silanol-terminated SiO2 (α-cristobalite, (101) face) with 4.9 single ≡Si–OH sites per nm², C atom (in C5H13O2Si; bonded to 3 H and C) of the adsorbed product of the step O-H* + Si(nPr)(OMe)3 → O-Si(nPr)(OMe)2* + MeOH, θ = 0.61 nm⁻² by HSE06 ΔSCF on r2SCAN+rVV10 geometries (remark: its lab check passed, but had no case like this; the product may have lower forms) → core-level C 1s binding energy (from the vacuum level of the adsorbate-free surface, calibrated to one measured line) 290.22 eV
amorphous Si3N4 surface with 4.3 NH2 and 4.3 NH groups per nm², C atom (in C6H10; bonded to 2 H and 2 C; one of 2 alike) of reacted 3-hexyne (inserted into a surface Si-N bond), θ = 0.86 nm⁻² by HSE06 ΔSCF on r2SCAN+rVV10 geometries (remark: its lab check passed, but had no case like this; one small patch, and a learned potential made the glass; the surface is metastable, as it has a lower form; other products may be lower) → core-level C 1s binding energy (from the vacuum level of the adsorbate-free surface, calibrated to one measured line) 289.08 eV
Ru(0001) (clean surface), C atom (bonded to 3 H and Si; one of 3 alike) of intact adsorbed SiMe3(OMe), θ = 0.99 nm⁻² by PBEsol ΔSCF on r2SCAN+rVV10 geometries (remark: its lab check passed, but had no case like this; the hole is probably overscreened in this small cell; a charge-transfer final state, so the main line may lie higher) → core-level C 1s binding energy (from the Fermi level, calibrated to one measured line) 285.01 eV
clean m-HfO2(-111), C atom (in C2H6N; bonded to 3 H and N; C-N 1.46 Å) of reacted SiMe2(NMe2)2 (split into C4H12NSi (on Hf and O) and C2H6N (on Hf)), θ = 0.76 nm⁻² by r2SCAN ΔSCF on r2SCAN+rVV10 geometries (remark: its lab check passed, but had no case like this; other products may be lower) → core-level C 1s binding energy (from the vacuum level of the adsorbate-free surface, calibrated to one measured line) 290.22 eV